DFT results

1. Sn3S4Se2, sheet: PBEsol valence band maximum below the vacuum level 6.2 eV
2. VSn₃SSe₇ (Pm), two-dimensional crystal, 2-layer-thick film: r²SCAN+D3(BJ) valence band maximum below the vacuum level 5.9 eV
3. AgZnInSe3 (Cm), (010) surface, 8.3 Å film: HSE06 valence band maximum below the vacuum level 6.2 eV
4. In₄AlP₂Sb₃ (010) (Imm2), 4.4 Å thick film: HISS+SOC valence band maximum below the vacuum level 5.0 eV
5. GeS, two-dimensional crystal: r²SCAN (remark: doubtful) valence band maximum below the vacuum level 6.7 eV
6. Cu₂AsCl (112̄0) (P3m1), 5.0 Å thick film: BLYP valence band maximum below the vacuum level 4.5 eV
7. CdHgZn₃Te₅ (010) (Cm), 6.6 Å thick film: r²SCAN valence band maximum below the vacuum level 5.4 eV
8. Hg3Zn2Te5 (Imm2), (100) surface, 6.7 Å film: r²SCAN+D4 valence band maximum below the vacuum level 5.2 eV
9. alpha-quartz GeO2 (P3121), (10-11) surface, 10.3 Å film: HISS valence band maximum below the vacuum level 9.3 eV
10. Pb₂SSe (100) (Fmmm), 10.6 Å thick film: BEEF-vdW valence band maximum below the vacuum level 4.6 eV
11. HfZr₂SiC₄ (112̄0) (P3m1), 6.9 Å thick film: HSE06 valence band maximum below the vacuum level 3.5 eV
12. BiSb₂GaSe₆, neutral Sb vacancy (5-fold site) in a sheet, 20-atom supercell: GAM (remark: doubtful) valence band maximum below the vacuum level 5.3 eV
13. Cu2GeSe3 (Cmc21), (100) surface, 5.8 Å film: HSEsol valence band maximum below the vacuum level 5.8 eV
14. La2Sc4Ge3O2 (I4/mmm), (101) surface, 8.4 Å film: r²SCAN valence band maximum below the vacuum level 2.7 eV
15. CdZn₂O₃ (100) (I4̄m2), 9.9 Å thick film: r²SCAN valence band maximum below the vacuum level 5.8 eV
16. CsSrBr3 (R3c), (11-20) surface, 16.7 Å film: HSEsol valence band maximum below the vacuum level 7.4 eV